compound & space group & system & theory & mean electron effective mass [electron masses] \\
\hline
Cd1 Hg1 S2 & Pna21 & +1.5% biaxial (001) strain at constant perpendicular cell length & r²SCAN+SOC & 0.08 \\
Cd1 Cl3 Na1 & R-3 & fixed NaCdBr3 cell & HSE06 & 0.42 \\